Task: estimate the r²SCAN+rVV10 result for initially bare amorphous InGaZnO4, after replacing 3.4 O per nm² by 2 F each (1.16 nm² cell) (remark: a rebuilt layer, which a real surface needn't reach; from a provisional projection; one patch of a glass that a learned potential made).
Answer: average F–Zn ICOHP of added F bonded to 2 Zn -1.69 eV and mean ICOBI per F–Zn bond, added F with 2 Zn neighbours 0.19

Q: What does HSE06 on r²SCAN geometries give for an O atom (bonded to 4 In; 2.90 Å from the defect) at an O vacancy holding one H (charge +1; as H on metal; the missing O was bonded to 3 In and 1 Zn; nearest metals In at 1.9 Å, In at 2.3 Å, In at 2.3 Å, Zn at 2.7 Å and In at 3.3 Å) in amorphous indium-zinc oxide (2:1 In:Zn) (remark: such values missed their lab check; a learned potential made the glass)?
A: The ¹⁷O NMR quadrupolar coupling parameter C_Q is 3.60 MHz.

Q: What does HSE06 + transition-state theory with a kT/h prefactor give for an intact Si-O bond near the HfSiO4/Si interface on the (001) face (0.1 Å into the Si from interface 1, the upper (001) face of Si against HfSiO4, total charge 0, reaction: Si-O + HF → Si-F + H-O) (remark: one path at one site in one model; an end point may not be fully relaxed; more than one step, with one saddle converged; not checked against measurements)?
A: The log10(k_f/s⁻¹) with zero-point energy correction at 125 °C is -8.5 and the log10(k_f/s⁻¹) with zero-point energy correction at 400 °C is 0.5.

Q: What does DD-r²SCAN give for a nearest-neighbor F_O–Va_Zn pair in wurtzite zinc oxide (net spin 1 μB at charge 0 and 0 μB at charge -1) (remark: the carrier changes its orbital on the way; such barriers missed their lab check, and real ones can be far lower)?
A: The classical activation energy for electron capture at charge 0, from the CC diagram is 0.26 eV, the Marcus activation energy for electron capture by the defect in charge state 0 is 0.43 eV and the Marcus barrier for valence-band hole capture by the -1 charge state is 0.05 eV.